Computed values

Crystal	Space group	Case	Method	Remark	Result
ordered LiSrP0.5As0.5	P-6m2, No. 187	-	r²SCAN	-	directional harmonic mean hole mass ⟨1/mh*⟩⁻¹ 0.338 mₑ
Al2Ba2Se5	P-3m1, No. 164	-	SevenNet-l3i5+D3(BJ) (machine-learned potential)	-	C44 28.89 GPa; isotropic Poisson ratio (VRH) 0.406
Pt3ZrS4Se4	P3m1, No. 156	-	HSE06+D3(BJ)	-	directional harmonic mean hole mass ⟨1/mh*⟩⁻¹ 0.538 mₑ
AlPd2Ta	P4/mmm, No. 123	+2% biaxial strain in the (001) plane	r²SCAN	-	DOS within ~0.2 eV of EF 0.590 states/eV per atom; mean Fermi velocity ⟨vF⟩ 5.475 10⁵ m/s; elastic strain energy 7.096 meV per atom; mean biaxial stress (tension positive) 3.544 GPa
Co2MoB2	I4/mmm, No. 139	on the lattice of NbCo2B2	GGA-PBEsol	-	ρ0 × λ (∥ c) 5.282 10⁻¹⁶ Ω m²
NiCuYP2	I-4m2, No. 119	-	PBEsol+DMFT	-	largest screened d-shell local moment in the paramagnetic phase 0.037 μ_B; maximum short-time (τ = 0) d-shell moment 0.953 μ_B; quasiparticle mass enhancement factor m*/mb 1.063
In2SnSe4	R-3m, No. 166	-	r²SCAN+rVV10	-	DOS within ~0.2 eV of EF 0.072 states/eV per atom
GaCu2Ti	Fm-3m, No. 225	-	r²SCAN+SOC	-	DOS within ~0.2 eV of EF 0.398 states/eV per atom; mean Fermi velocity ⟨vF⟩ 5.249 10⁵ m/s
Ru3Ta2C2N3	P3m1, No. 156	-	optB88-vdW	-	DOS within ~0.2 eV of EF 0.525 states/eV per atom
In4PTe3	Pm-3m, No. 221	-	TM	-	heat of formation -0.1 eV/atom
Cs4TlI4Cl	I4	-0.8% uniaxial strain along [100]	HSE	-	lattice constant c 7.781 Å; density ρ 3.917 g/cm3; mean NN distance 3.449 Å; minimum distance from Tl to its nearest neighbors 3.011 Å; distance from Tl to its farthest first-shell neighbor 3.011 Å; mean transverse normal strain 0.196 %
ordered Mg0.5Hg0.5Te	R3m, No. 160	-	r²SCAN+rVV10	-	calculated energy band gap 0.6 eV
Ga2IrRuY	I-4m2, No. 119	-	HSE	-	lowest q = 0 optical phonon frequency ν_opt (minus sign if imaginary) 63.66 1/cm
CdZnMgSeTe2	C2, No. 5	-	GGA-PBEsol	-	me* 0.10 mₑ
CaTe3	Aea2, No. 41	-	GGA-PBEsol	-	volume 32 A^3/atom
BaPbMgO2Br2	Cm	-	revM06	-	calculated energy band gap 5.5 eV
AlSe	Immm, No. 71	-	rMS-RPBEl	-	volume 20 A^3/atom
La2Mn2O3Te2	I4/mmm	-0.8% biaxial strain in the (100) plane	GGA-PBEsol	-	lowest q = 0 optical phonon frequency ν_opt (minus sign if imaginary) 59.28 1/cm
In2CaO4	Cmcm, No. 63	-	HSE	-	volume 13 A^3/atom
ordered HfTe0.5Se1.5	Cm, No. 8	-	HSE06+D3(BJ)	-	calculated energy band gap 0.5 eV
PtLaSb	P3m1, No. 156	-	rev-vdW-DF2	-	heat of formation -1.2 eV/atom
Ga3AlN3Sb	Cm	+2.4% biaxial strain in the (001) plane	r²SCAN	-	volume 15 A^3/atom
In3NAs2	P3m1, No. 156	+2% biaxial strain in the (10-10) plane	HSE	-	DOS within ~0.2 eV of EF 0.084 states/eV per atom; elastic strain energy 6.869 meV per atom; mean biaxial stress (tension positive) 2.266 GPa
SnScY	P4/nmm, No. 129	-	r²SCAN	-	volume 27 A^3/atom
ordered Sn0.5GeSi1.5N4	R-3m, No. 166	-	DFT-LDA	-	volume 9 A^3/atom
SnCu3	P6_3/mmc, No. 194	-2% biaxial strain in the (0001) plane	r²SCAN+SOC	-	mean biaxial stress (tension positive) -3.238 GPa
AlAuS2	P3m1, No. 156	-	PET-OMat-S+D3(BJ) (machine-learned potential)	-	lowest q = 0 optical phonon frequency ν_opt (minus sign if imaginary) -83.76 1/cm
LaBN2	R-3m, No. 166	-2.25% biaxial strain in the (10-10) plane, other dimensions held	MS2	-	calculated energy band gap 2.9 eV
CuSc2Si2	P4/mbm, No. 127	-	r²SCAN	-	DOS within ~0.2 eV of EF 0.500 states/eV per atom
Au2TiMgSi2	P-6m2, No. 187	-	MACE-MPA-0 (machine-learned potential)	-	lowest q = 0 optical phonon frequency ν_opt (minus sign if imaginary) 67.80 1/cm
ZnCuIrEu	R3m, No. 160	-	MACE-MPA-0 (machine-learned potential)	without LO-TO splitting	highest optical phonon frequency at Γ 224 1/cm
WAlS4	Cmmm	-	optB88-vdW	-	volume 19 A^3/atom